## BaCr₂As₂ (space group I4/mmm)
r²SCAN results
B0: 55 GPa

## InAl₂As₃ (space group Imm2)
r²SCAN results
B0: 69 GPa

## Rb2PaHfTe6 (space group Fm-3m)
r²SCAN+rVV10 results
B0: 46 GPa

## ZrTcO4 (space group I41md)
r²SCAN results
B0: 227 GPa

## Ta₃Mo₁₂Co (space group Pm3̄m)
r²SCAN results
B0: 252 GPa

## ScHg₂Sn (space group I4/mmm)
r²SCAN+rVV10 results
B0: 75 GPa

## TiWN₂ (space group P4/mmm)
r²SCAN results
B0: 342 GPa

## WRe2Os2C2 (space group P63/mmc)
r²SCAN results
B0: 413 GPa